Calculated properties

Calculations on an isolated slab with 8 metal-atom layers built from bulk P42/nmc Hf0.5Zr0.5O2 in the (100) orientation (indexed on a 3.6 × 3.6 × 5.2 Å cell, Hf and Zr in alternate planes, with 2 × (O replaced by 2 F) on each face per 37 Å² cell) with r2SCAN on r2SCAN+rVV10 geometries (remark: not checked against measurements; the bare film is only metastable; it may have no barrier to the lower form; only metastable) yield a ΔE_rxn per O exchanged for 2 F (clean-slab reference, HF consumed, H2O formed, negative if favored) of -2.470 eV.
With HSE06 on r2SCAN geometries, we obtain for an O atom (bonded to 3 In; 3.14 Å from the defect) at an O vacancy holding two H (charge +2; as one H on metal and a hydroxyl; the missing O was bonded to 4 In; nearest metals In at 2.1 Å, In at 2.3 Å, In at 2.5 Å, In at 2.6 Å and Ga at 3.3 Å) in amorphous 4:1:1 indium-gallium-zinc oxide (remark: such values missed their lab check; a learned potential made the glass) a nuclear quadrupole coupling constant C_Q of ¹⁷O of 6.40 MHz.
Calculations on the SiH(CH3)3 + CH3CH2OH → SiH(CH3)2(OCH2CH3) + CH4 TS (protolysis, gas phase) (singlet path) with ωB97X-D3(BJ) yield a length of the forming H–C bond of 1.52 Å and a H–C Mayer bond order (forming bond) of 0.33.
Calculations on Nb replacing Ga (NbGa) in GaP (gallium(III) phosphide) (in its lowest form at each charge) with HSE06 (remark: not checked against measurements) yield a charge-state transition level (+/0) referenced to the VBM of 0.52 eV, a linear pressure coefficient of ε(+1/0) − E_VBM of -5 meV/GPa and a pressure coefficient of E_C − ε(+1/0) of -15 meV/GPa.
With DD-r2SCAN, we obtain for an Al–vacancy defect pair (AlGa–VZn) in monoclinic InGaZnO4 (IGZO) in P2/m (with its cations ordered, net spin 0 μB at charge 0 and 1 μB at charge -1, in a metastable form at charge 0) (remark: one charge is never the lowest (negative U); may be a broken-symmetry spin state) a ΔQ (0/-1) of 5.34 amu^½ Å and a largest shift in atomic position between the relaxed 0 and -1 charge states of 0.30 Å.
Calculations on Rh replacing Ga (RhGa) in GaAs (gallium(III) arsenide) (net spin 1 μB at charge +1 and 2 μB at charge 0) with r2SCAN (remark: the spin is unsure) yield a ΔQ (+1/0) of 2.18 amu^½ Å and a largest shift in atomic position between the relaxed +1 and 0 charge states of 0.10 Å.
Calculations on an isolated Mn adatom on Ru(10-10) with transition-state theory on PBEsol (remark: the same calculation in r2SCAN+rVV10 missed its lab check on barriers) yield a per-path rate constant for hopping in the direction with the second-lowest barrier at 25 °C of 1.3e-05 s⁻¹, a per-path rate constant for hopping in the direction with the second-lowest barrier at 100 °C of 0.040 s⁻¹, a per-path rate constant for hopping in the direction with the second-lowest barrier at 250 °C of 370 s⁻¹ and a per-path rate constant for hopping in the direction with the second-lowest barrier at 400 °C of 58000 s⁻¹.
With r2SCAN+rVV10//rev-vdW-DF2, we obtain for the reaction Ti(CH2)(CH3)Cp2* → Ti(CH3)Cp2* + CH2* on Si/Ti-terminated C54-TiSi2(131) (axes a < b < c) (remark: the same calculation in rev-vdW-DF2 missed its lab check; an adsorbate's ring lies on the surface, and has nearly left its metal; a lower path, on which other bonds change too, may exist) an E_a from the adsorbed reactant of 1.11 eV.
With r2SCAN, we obtain for yttrium-doped tetragonal HfO2 (space group P42/nmc) with Y on 6.25% of its cation sites and compensating vacancies on 1.56% of its O sites (clamped to the polar phase's (001) plane at -1% biaxial strain, in its own lowest orientation, one quasi-random Hf30Y2O63 cell) (remark: the same calculation in r2SCAN+rVV10 missed its lab check; the tetragonal cell has distorted in this method) an energy difference from the polar Pca2_1 film, E − E_film(Pca2_1) of 44.5 meV per formula unit.
With r2SCAN on r2SCAN+rVV10 geometries, we obtain for 2H-MoSe2 (P63/mmc) substitutionally doped with zirconium to 6.7×10²⁰ cm⁻³ (4.17% of the molybdenum sites) (bulk layered crystal, periodic array of neutral dopants, at the undoped r2SCAN+rVV10 lattice, no spin-orbit coupling) (remark: not checked against measurements; one dopant per cell can't show mixed charge states) a number of free holes per dopant atom of 2.
Calculations on Y migration by the vacancy mechanism in Ti3SiC2 in P63/mmc (on Si's site, paired with a vacancy of Si) with optB86b-vdW on r2SCAN geometries (remark: the same calculation in r2SCAN missed its lab check; diffusion in real samples may be far faster) yield an activation energy for diffusion including the vacancy formation energy relative to bulk silicon of 3.32 eV.
Calculations on a Ga atom (with a share of the trapped electrons; neighbours O at 1.91, 1.97 and 1.97 Å; nearest metal Zn at 2.44 Å; 1.59 Å from the defect) at an O vacancy (charge 0; the missing O was bonded to 1 Ga and 3 Zn; nearest metals Ga at 1.6 Å, Zn at 1.7 Å, Zn at 2.6 Å, Zn at 2.8 Å and Ga at 3.2 Å) in a-Ga-Zn-O (cation ratio Ga:Zn = 1:5) with r2SCAN ΔSCF (remark: not checked against measurements; a learned potential made the glass) yield a gallium 2p core-level binding energy minus its mean value in the film without defects of -0.34 eV.